formula & space group & case & functional & remark & result & observed \\
\hline
Na2TiF6 & P-62m & on the lattice of Na2ZrF6 & HSE06+BSE & - & binding energy of the lowest Q = 0 exciton 2.492 eV; first bright exciton energy EX 3.693 eV; BSE refractive index at 589 nm 1.781 & unstrained Na2TiF6 (P321): refractive index 1.412 (at 589 nm, least principal value) \\
In4P2NSb & P3m1, #156 & - & DFT (PBEsol) & - & lowest optical phonon frequency at Γ (imaginary shown as negative) 28.44 cm-1 & - \\
MoLaN3 & Ama2, #40 & - & r2SCAN meta-GGA & without LO-TO splitting & maximum zone-center phonon frequency (no LO-TO splitting) 927 cm-1 & - \\
W5Nb2 & R-3m, #166 & biaxial ε∥ = -0.5%, (0001) plane & r2SCAN meta-GGA & - & density of states within about 0.2 eV of the Fermi energy 0.379 states/eV per atom; energy relative to the unstrained structure 1.096 meV atom⁻¹; average in-plane stress (tensile positive) -1.995 GPa & - \\
MnLa2Ba & R3m, #160 & - & MACE-MPA-0 (machine-learned potential) & - & average volume per atom 39 Å³ per atom & - \\
chlorine monofluoride & P2_1/c, #14 & at p = 4.5 GPa & DFT-LDA & - & computed electronic band gap 1.3 eV & - \\
AlW2 & I4/mmm, #139 & - & HSEsol+SOC & - & computed electronic band gap 0.0 eV & - \\
ZnLaAs & P3m1, #156 & - & r2SCAN meta-GGA & - & density of states within about 0.2 eV of the Fermi energy 0.061 states/eV per atom & - \\
ZrZnCu & P-6m2 & - & AM05+SOC & - & average volume per atom 15 Å³ per atom & - \\
Ti3Mo2 & R-3m & -1% biaxial strain in the (0001) plane & HSE06 hybrid DFT & - & density of states within about 0.2 eV of the Fermi energy 0.667 states/eV per atom; energy relative to the unstrained structure 3.360 meV atom⁻¹; average in-plane stress (tensile positive) -3.573 GPa & - \\
PtK2F4Cl2 & I4/mmm, #139 & - & PET-MAD-S 1.6 (machine-learned potential) & - & average volume per atom 19 Å³ per atom & - \\
Sr2NiZnN & P4/mmm & - & vdW-DF3-opt2 & - & average volume per atom 21 Å³ per atom & - \\
Sr2Ge4Sb3As & Cm & - & N12-SX & - & computed electronic band gap 0.2 eV & - \\
beryllium peroxide & Pa-3, #205 & - & HSE06 hybrid DFT & - & computed Eg^dir 6.668 eV & - \\
TiSc2CaO6 & R-3, #148 & - & HSE06 hybrid DFT & - & elastic constant C33 139.8 GPa; elastic constant C44 38.81 GPa; Voigt-Reuss-Hill Poisson ratio ν_VRH 0.253; longitudinal sound velocity vl (polycrystalline) 7.667 km s⁻¹; transverse wave speed cT in a polycrystalline solid 4.409 km s⁻¹; Debye temperature from elastic constants 617.2 K & - \\
CrAl3Ga & R-3m & - & r2SCAN meta-GGA & - & average volume per atom 18 Å³ per atom & - \\
Ag2MnSnSe4 & I-42m & on the lattice of Ag2CdSnSe4 & HISS & - & computed electronic band gap 1.3 eV & - \\
ordered Mg0.25Hg0.5Zn0.25Te & P3m1, #156 & +1.12% shear deformation between [11-20] and [0001] & GW (G0W0@r2SCAN) & - & computed electronic band gap 0.8 eV & - \\
HfAgPO5 & C2/c, #15 & - & DFT (PBEsol) & - & mean electronic dielectric constant ε∞ 3.854; isotropically averaged refractive index n(λ → ∞) 1.963 & - \\
paramontroseite vanadium dioxide & - & - & MACE-MPA-0 (machine-learned potential) & doubtful: it relaxed to a cell whose proportions differ from the given one's by over 8%; without LO-TO splitting & maximum zone-center phonon frequency (no LO-TO splitting) 696 cm-1 & VO2 (low-temperature phase, P21/c): highest zone-centre phonon 710 cm⁻¹ (infrared-active, E perpendicular to a_m, infrared spectroscopy) \\
Ag2MgSiS4 & I-42m, #121 & - & DFT-LDA & - & average volume per atom 20 Å³ per atom & - \\
VSc3O4Br4 & Fmm2, #42 & at p = 3 GPa & HSE06+D3(BJ) & - & max. atomic spin moment ms 1.639 μB & - \\
Nb2W2Ta & I4/mmm, #139 & - & MACE-MPA-0 (machine-learned potential) & - & ΔEf -0.1 eV per atom & - \\
VRbN2 & Fd-3m, #227 & - & rev-vdW-DF2 & - & average volume per atom 18 Å³ per atom & - \\